formula; symmetry; system; method; result
In4PtSr; Cmcm; -; DFT (r2SCAN); "highest Γ-point phonon frequency without LO–TO splitting 176 cm^-1; minimum optical vibrational frequency 41 cm^-1; vibrational frequency of strontium moving in phase with its own copies 111 cm^-1"
Au5RbP2; I4/mmm; -; DFT (r2SCAN); "highest Γ-point phonon frequency without LO–TO splitting 423 cm^-1; minimum optical vibrational frequency -24 cm^-1"
Zn2LuLa; P4/mmm; -; DFT (r2SCAN); "highest Γ-point phonon frequency without LO–TO splitting 138 cm^-1; minimum optical vibrational frequency 73 cm^-1; vibrational frequency of lanthanum moving in phase with its own copies 74 cm^-1"
Cs2GeBr2F4; I4/mmm; window: 120 400; DFT-PBEsol; highest Γ-point phonon frequency without LO–TO splitting 554 cm^-1
NbH2; P63mc; -; DFT (r2SCAN); "highest Γ-point phonon frequency without LO–TO splitting 1453 cm^-1; minimum optical vibrational frequency 117 cm^-1; vibrational frequency of hydrogen moving in phase with its own copies 1205 cm^-1"
LuKO2; R-3m; -; DFT (r2SCAN); "highest Γ-point phonon frequency without LO–TO splitting 503 cm^-1; Raman shift of the strongest line from 120 to 400 cm⁻¹ 380 cm^-1; dS/dΩ of the strongest Raman line within 120–400 cm⁻¹ 41.6 10⁻⁹ per cm and steradian; Raman efficiency summed over all non-longitudinal modes between 120 and 400 cm⁻¹ 41.6 10⁻⁹ per cm and steradian; integrated intensity of the strongest Raman peak between 120 and 400 cm⁻¹ relative to the total above 50 cm⁻¹ (LO modes excluded) 97 %"
BaN3Br; P21/m; -; DFT (r2SCAN); "highest Γ-point phonon frequency without LO–TO splitting 2135 cm^-1; Raman shift of the strongest line from 120 to 400 cm⁻¹ 193 cm^-1; dS/dΩ of the strongest Raman line within 120–400 cm⁻¹ 279.2 10⁻⁹ per cm and steradian; Raman efficiency summed over all non-longitudinal modes between 120 and 400 cm⁻¹ 613.4 10⁻⁹ per cm and steradian; area of the dominant Raman band in the 120–400 cm⁻¹ window normalised to the whole-spectrum area 35 %"
CsTaB2O6; Cm; -; DFT (r2SCAN); "highest Γ-point phonon frequency without LO–TO splitting 1379 cm^-1; Raman shift of the strongest line from 120 to 400 cm⁻¹ 140 cm^-1; dS/dΩ of the strongest Raman line within 120–400 cm⁻¹ 252.3 10⁻⁹ per cm and steradian; Raman efficiency summed over all non-longitudinal modes between 120 and 400 cm⁻¹ 318.3 10⁻⁹ per cm and steradian; area of the dominant Raman band in the 120–400 cm⁻¹ window normalised to the whole-spectrum area 28 %"